Calculated properties

Crystal  Symmetry  Functional  Result
Ir3Y3Si  C2/m  r2SCAN  hyperbolic bandwidth 0.00 eV; average interband contribution to Im(ε) in the 800–2500 nm range 34
Cu2AgAsS4  I-42m  r2SCAN  mn* parallel to the (001) plane 0.20 m0; electron effective mass along c 0.14 m0
Ga3ZnPt2  Pmc21  r2SCAN  resistivity–mean free path product along the worst axis 29.1 ×10⁻¹⁶ Ω m²
RhNi4Ti  P6/mmm  r2SCAN  μ0M 0.24 T; spin polarisation P(EF) -80 %
GaPt2Mg3  Ibam  r2SCAN  plasma frequency 5.46 eV; Fermi velocity vF (rms) 7.30 ×10⁵ m/s; ρ0λ product 13.3 ×10⁻¹⁶ Ω m²; min. plasma freq. 4.95 eV; plasma frequency along the direction where it is highest 5.83 eV; ρλ product along the best axis 12.2 ×10⁻¹⁶ Ω m²
BeSrPF  P4/nmm  r2SCAN  convex hull distance ΔE_hull 0.0 meV per atom; energy of cohesion 4.60 eV atom⁻¹; D_calc 3.73 g/cm³
Sr2Pd3AlSi4  P-4m2  r2SCAN  Fermi-level density of states 0.34 per eV per atom
AgNa4  I41/a  r2SCAN  optical dielectric constant (real part, 633 nm) -9.8; ε2 at 633 nm 2.3